DFT results

BLYP gives Co2AlSn2 (P-3m1, No. 164) (+1% (10-10) biaxial strain) a mean density of states in a window of roughly ±0.2 eV centred on E_F of 0.500 states/eV per atom, an E_strain of 1.441 meV atom⁻¹ and an average in-plane normal stress (+ tensile, − compressive) of 1.353 GPa.
DFT-r2SCAN gives C54 TiGe2 (Fddd) (-0.5% biaxial strain in the (010) plane) a mean density of states in a window of roughly ±0.2 eV centred on E_F of 0.330 states/eV per atom, an E_strain of 0.868 meV atom⁻¹ and an average in-plane normal stress (+ tensile, − compressive) of -1.854 GPa.
PET-OMat-S (machine-learned potential) gives GdTe2 (P4/nmm) (+2% uniaxial strain along [001]) an E_strain of 3.010 meV atom⁻¹ and a uniaxial stress (+ tensile, − compressive) of 1.538 GPa.
SevenNet-l3i5 (machine-learned potential) predicts that Ni5Si (C2/m, No. 12) (remark: without LO-TO splitting) has a highest optical phonon frequency at Γ of 299 cm^-1.
DFT-PBEsol predicts that ZrCuSiP (P4/nmm, No. 129) has a ΔE_f of -0.8 eV per atom.
DFT (LDA) gives C6H14O5 (C2) (at 6 GPa) (remark: doubtful) a directional harmonic mean hole mass ⟨1/m_h*⟩⁻¹ of 1.889 m_e.
DFT-r2SCAN predicts that NiCo3 (P4/mmm, No. 123) has a ΔE_f of 0.0 eV per atom.
vdW-DF3-opt1 gives ordered SrRhGe0.5Si0.5 (P4mm, No. 99) (-3% (001) biaxial strain) a volume per atom of 23 Å3/atom.
DFT-PBEsol gives Al2Sn2O7 (C2/c, No. 15) (remark: doubtful) a directional harmonic mean hole mass ⟨1/m_h*⟩⁻¹ of 1.631 m_e.
MACE-MPA-0 (machine-learned potential) predicts that TiAl2 (P6422) has a ΔE_f of -0.2 eV per atom.
vdW-DF2 predicts that Sr3Sc2HfO9 (P-3m1, No. 164) has a mean density of states in a window of roughly ±0.4 eV centred on E_F of 0.752 states/eV per atom.
DFT-r2SCAN predicts that Fe8Zn (I4/mmm) has a volume per atom of 12 Å3/atom.